First-principles data

Compound	Symmetry	Case	Theory	Remark	Magnetization M [μB per atom]
Fe2NiGa	I4/mmm	(100) surface, 5.2 Å film	DFT-HSE06	-	1.60
EuFCl	No. 129	-	DFT-PBEsol	-	2.33
(10-10) InNiF6 surface	No. 148	5.8 Å thin film	DFT (LDA)	-	0.25
Ni4Au3	I4/mmm	-	r2SCAN+rVV10	-	0.39
Ti4RhAg	-	(110) film, about 8 Å thick, with Cu for the outermost Rh	DFT-PBEsol	-	0.28
Ti3WO8	P2	-	vdW-DF-cx	-	0.11
(100) CaMnIrGe2 surface	No. 119	4.0 Å thin film	HISS	-	0.90
MnS2O6F2	P-3	sheet, 2 layers	mTASK	-	0.45
Ni8N	Fm-3m	-	DFT-r2SCAN	-	0.41
NpAs2	P4/nmm	(100) surface, 9.8 Å film	DFT-HSE06	-	1.04
Fe2Co2PtNi	No. 164	-	DFT-PBEsol	-	1.61
ScIr2Co	No. 12	-	DFT-r2SCAN	-	0.61
Pt2Fe3Si2	No. 12	-	DFT-HSE06	doubtful: it relaxed to a cell whose proportions differ from the given one's by over 8%	1.31
(0001) Mn2Ga2Si surface	No. 164	10.0 Å thin film	DFT-HSE06	-	1.47
FeCo2	C2/m	(110) surface, 13.6 Å film	DFT-r2SCAN	-	2.23
Fe2Co2Al7	C2/m	(010) surface, 3.7 Å film	HSE03	-	0.77
CrAl2	-	(001) film, about 12 Å thick	DFT-r2SCAN	-	1.05
PrRh2Si2	No. 139	-	PBEsol+U	-	0.42
RhNiCu2	C2/m	(010) surface, 5.1 Å film	DFT-PBEsol	-	0.26
(100) Fe2Pt3 surface	No. 43	6.9 Å thin film	DFT-PBEsol	-	1.44
(010) UCoGe surface	No. 62	8.7 Å thin film	rVV10	-	0.40
ZrMn2B2	I4/mmm	(100) surface, 11.8 Å film	DFT-PBEsol	-	0.51
Pt4NiAg	P4/mmm	-	DFT (LDA)	-	0.21
Co4Pt5Ni4	I4/m	-	DFT-r2SCAN	-	1.02
(110) Fe2Ir surface	No. 12	7.9 Å thin film	DFT-PBEsol	-	1.72
(110) HfIrCoIn surface	No. 216	4.5 Å thin film	DFT-HSE06	-	0.21
FeCoPd2	No. 139	-	DFT-r2SCAN	-	1.45
(11-20) CoPd2Ni4 surface	No. 160	5.1 Å thin film	DFT-PBEsol	-	0.78
(11-20) Cr2TaNbC4 surface	No. 166	4.6 Å thin film	DFT-HSE06	-	0.49
Co6PdNi	No. 156	-	BEEF-vdW	-	1.37
Hf2VS3Se3	Cm	sheet, 2 layers	rVV10	-	0.12
Rb2LiCrI6	-	(10-10) film, about 14 Å thick (on the ordered crystal's own axes), with Br for the outermost I	DFT-HSE06	-	0.30